| Compound | System | Theory | As–Hf distance for the 2nd nearest Hf atom among the neighbors of As and of its initial site [Å] | k_stretch(As–Hf) for the 2nd nearest Hf neighbouring As or its starting site [eV/Å²] | Arsenic–hafnium separation (3rd closest Hf atom neighbouring As or its initial position) [Å] | As–Hf bond-stretching force constant (3rd closest Hf atom among the neighbours of As and of its original site) [eV/Å²] | Arsenic–oxygen separation (3rd closest O atom neighbouring As or its initial position) [Å] | As–O bond-stretching force constant (3rd closest O atom among the neighbours of As and of its original site) [eV/Å²] |
|---|---|---|---|---|---|---|---|---|
| monoclinic hafnium oxide | As_{O} center, threefold O site, charge +1, As relaxed off the site, like an interstitial beside a vacancy | HSE06 | 2.55 | 9.6 | 2.58 | 7.8 | 3.07 | 1.7 |